Calculated properties

## bare W(110), reaction HfCl4 → HfCl3* + Cl*, 1.13 nm² cell, gas at 10 Pa
transition-state theory on r²SCAN+rVV10 results
remark: this method missed its lab check on sticking probabilities; other bonds change too
log10 of the reverse rate constant in s⁻¹ (250 °C): 12.2

## clean Ru(0001), reaction HfCp(NMe2)3 → C11H22HfN3* + H* (by C-H scission; HfCp(NMe2)3 = (cyclopentadienyl)tris(dimethylamido)hafnium) at a full inhibitor layer of 2,2,6,6-tetramethyl-3,5-heptanedione (enol) (bound by Hthd → C11H19O2* + ½ H2; 1.9 per nm²), 1.57 nm² cell, gas at 10 Pa
transition-state theory on r²SCAN+rVV10 results
remark: not checked against measurements; a product has no bond to the surface, and might desorb; with estimated vibrations
log10 of the reverse rate constant in s⁻¹ (250 °C): 7.0

## clean Cu(111), reaction RuO4 → RuO3* + O* at a full inhibitor layer of butylphosphonic acid (bound by BuPO3H2 → PC4H10O3* + ½ H2; 5.4 per nm²), less one molecule per cell,, 1.48 nm² cell, gas at 10 Pa
transition-state theory on rev-vdW-DF2//r²SCAN+rVV10 results
remark: not checked against measurements; from a constrained structure, not a true saddle; the inhibitors move aside, over an unknown barrier; the reference layer relaxed to a lower form; the top may be a constrained point on the way into the layer; with estimated vibrations
log10 of the reverse rate constant in s⁻¹ (250 °C): 5.5

## clean TiN(100), reaction RuO4 → RuO3* + O* at a full inhibitor layer of 1,3-dimethylimidazol-2-ylidene (bound by IMe → C5H7N2* + ½ H2; 3.4 per nm²), 1.78 nm² cell, gas at 10 Pa
transition-state theory on r²SCAN+rVV10 results
remark: not checked against measurements; from a constrained structure, not a true saddle; its electronic state is in doubt; other bonds change too; with estimated vibrations
log10 of the reverse rate constant in s⁻¹ (250 °C): 6.8
log10 of the reaction probability per collision (250 °C): 0.0

## NH2/NH-terminated amorphous Si3N4 (4.3 NH2/nm², 4.3 NH/nm²), reaction N-H* + Hf(NEtMe)4 → N-Hf(NEtMe)3* + HNEtMe (Hf(NEtMe)4 = tetrakis(ethylmethylamido)hafnium) at a full inhibitor layer of butanal (bound by butanal → C4H8O*; 0.9 per nm²), 1.16 nm² cell, gas at 10 Pa
transition-state theory on optB88-vdW//r²SCAN+rVV10 results
remark: not checked against measurements; its edge-sharing tetrahedra may be unusually reactive; one patch of a glass that a learned potential made; the slab has a lower form; with estimated vibrations
log10 of the reverse rate constant in s⁻¹ (250 °C): 7.9
log10 of the reaction probability per collision (250 °C): -0.4

## a-HfO2 with a surface OH coverage of 6.7 per nm², reaction O-H* + Hf(NMe2)4 → O-Hf(NMe2)3* + HNMe2 (Hf(NMe2)4 = tetrakis(dimethylamido)hafnium) at a full inhibitor layer of iodoethane (bound by EtI → C2H5* + I*; 1.7 per nm²), 1.19 nm² cell, gas at 10 Pa
transition-state theory on ωB97M-V//r²SCAN+rVV10 results
remark: not checked against measurements; one patch of a glass that a learned potential made; other bonds change too; with estimated vibrations
log10 of the reverse rate constant in s⁻¹ (250 °C): 8.2
Arrhenius activation energy of desorption of the gaseous product (250 °C): 1.01 eV
log10 of the rate constant of desorption of the gaseous product in s⁻¹ (250 °C): 9.5
log10 of the reaction probability per collision (250 °C): 0.0

## a-SiO2 with a surface OH coverage of 4.1 per nm², reaction [C2H2N3]* + Ru(EtCp)2 → EtCp* + [C2H2N3]Ru(EtCp) (Ru(EtCp)2 = bis(ethylcyclopentadienyl)ruthenium) at a full inhibitor layer of 1,2,4-triazole (bound by triazole + OH* → C2H2N3* + H2O; 3.4 per nm²), 1.45 nm² cell, gas at 10 Pa
transition-state theory on ωB97M-V//r²SCAN+rVV10 results
remark: not checked against measurements; a higher saddle may lie on the way; from a constrained structure, not a true saddle; one patch of a glass that a learned potential made; the by-product is still bonded; the slab has a lower form; with estimated vibrations
log10 of the reverse rate constant in s⁻¹ (250 °C): 0.8

## clean Mo(110), reaction MoOCl4 → MoCl4* + O* at a full inhibitor layer of butanethiol (bound by BuSH → C4H9S* + ½ H2; 5.9 per nm²), 1.54 nm² cell, gas at 10 Pa
transition-state theory on optB88-vdW//r²SCAN+rVV10 results
remark: not checked against measurements; each molecule is taken to wait as the bound ion; from a constrained structure, not a true saddle; the inhibitors move aside, over an unknown barrier; the top may be a constrained point on the way into the layer; with estimated vibrations
log10 of the reverse rate constant in s⁻¹ (400 °C): 4.5

## a-Ta2O5 with a surface OH coverage of 4.7 per nm², reaction O-H* + MoOCl4 → O-MoOCl3* + HCl, 1.27 nm² cell, gas at 10 Pa
transition-state theory on HSE06-D3(BJ)//r²SCAN+rVV10 results
remark: r2SCAN+rVV10 missed its lab check on sticking probabilities; a lower path may exist; a proton moves first, over the path's highest saddle; one patch of a glass that a learned potential made; other bonds change too; the slab has a lower form
log10 of the reverse rate constant in s⁻¹ (250 °C): 5.9
log10 of the reaction probability per collision (250 °C): 0.0

## Cu2O(100) with 5.6 bridging OH per nm² (a model of copper's native oxide), reaction O-H* + MoCp2H2 → O-MoH2(C5H5)* + CpH (with that O pulled off the surface; MoCp2H2 = bis(cyclopentadienyl)dihydridomolybdenum), 1.43 nm² cell, gas at 10 Pa
transition-state theory on HSE06-D3(BJ)//r²SCAN+rVV10 results
remark: r2SCAN+rVV10 missed its lab check on sticking probabilities; its electronic state is in doubt; other bonds change too; with estimated vibrations
log10 of the reverse rate constant in s⁻¹ (250 °C): 5.1

## H/4H-SiC(0001) (one H on every first-layer Si), reaction Si-H* + MoOCl4 → Si-Cl* + MoHOCl3, 0.98 nm² cell, gas at 10 Pa
transition-state theory on r²SCAN+rVV10 results
remark: this method missed its lab check on sticking probabilities; on the hexagonally stacked one of this polytype's two terraces; with estimated vibrations
log10 of the reverse rate constant in s⁻¹ (250 °C): -8.6
log10 of the reaction probability per collision (250 °C): -19.2

## hydroxylated monoclinic ZrO2(-111), with 4.5 bridging OH per nm², reaction O-H* + Hf(NO3)4 → O-Hf(NO3)3* + HNO3, 1.33 nm² cell, gas at 10 Pa
transition-state theory on r²SCAN+rVV10 results
remark: this method missed its lab check on sticking probabilities; a higher saddle may lie on the way; a lower path may exist; the saddle may be that of another motion
log10 of the reverse rate constant in s⁻¹ (250 °C): 12.2
log10 of the reaction probability per collision (250 °C): 0.0

## a-Al2O3 with a surface OH coverage of 7.2 per nm², reaction O-H* + Si3H8 → O-SiH(SiH3)2* + H2, 1.11 nm² cell, gas at 10 Pa
transition-state theory on r²SCAN+rVV10 results
remark: this method missed its lab check on sticking probabilities; a higher saddle may lie on the way; one patch of a glass that a learned potential made; other bonds change too; the slab has a lower form
log10 of the reverse rate constant in s⁻¹ (250 °C): 1.8
log10 of the reaction probability per collision (250 °C): -6.9